Simulation summary

Calculations on AgCuAl intermetallic (I4mm, tetragonal) (under 16 GPa pressure) with PBEsol+D3(BJ) yield a mean atomic volume of 12.4 Å3/atom.
With r²SCAN, we obtain for CaV2SiO6 (C2) a net spin moment of 0.40 Bohr magnetons per atom.
With DFT-LDA, we obtain for magnesium copper zinc oxide (Mg2CuZnO4) (Amm2, orthorhombic) a net spin moment of 0.12 Bohr magnetons per atom.
Calculations on FeCoPdNi (Pmmm) (-1% uniaxial strain along [100]) with GGA-PBEsol yield a lattice constant a of 3.523 Å, a unit-cell parameter b of 3.602 Å, a lattice parameter c of 3.701 Å, a crystallographic density Dx of 9.894 g/cm3, an average nearest-neighbor distance ⟨dNN⟩ of 2.519 Å and a minimum first-shell coordination distance d_min of Fe of 2.519 Å.
Calculations on ordered Mg0.5Cd0.5Te (P3m1, trigonal) with GGA-PBE yield a wavenumber of the lowest-lying optical phonon at the Brillouin zone centre (negative if imaginary) of 31.79 cm⁻¹.
With MACE-MPA-0 (machine-learned potential), we obtain for LiAsO2 (R-3m) an E_f of -1.31 eV/atom.
Calculations on gold zinc phosphide (AuZnP3) (C2/m, monoclinic) (+3% [100] uniaxial strain) with GGA-PBEsol yield a mean atomic volume of 18.2 Å3/atom.
With HSE06@PBE, we obtain for CaLi2SiO4 (P3121, trigonal) (+1.2% [0001] uniaxial strain) a calculated lowest direct band-gap energy E_dir of 6.853 eV.